DFT results

At the MACE-MPA-0+D3(BJ) (machine-learned potential) level, In on the Si site in wurtzite carborundum (under -0.75% of biaxial strain in the (0001) plane, 1 in 18) shows a substitution energy of 3.60 eV.
According to PET-OMAD-S (machine-learned potential), Ti₂CuAl in Pmmm, orthorhombic has a bulk modulus of 114 GPa.
According to DFT (PBEsol), the (001) face of B20 cobalt monogermanide (9.3 Å film) (remark: doubtful: it includes the strain energy of another functional's geometry) has a surface energy of 1.63 J/m2.
At the DFT (PBEsol) level, ordered TaW₀.₅Mo₁.₅ in Amm2, orthorhombic (remark: doubtful: it includes the strain energy of another functional's geometry) shows a ΔHf of -0.07 eV per atom.